Calculated properties

## MgLa2CoAg [P4/mmm]
DFT (r2SCAN) results
electronic density of states near the Fermi level (within about 0.2 eV): 0.601 states/eV per atom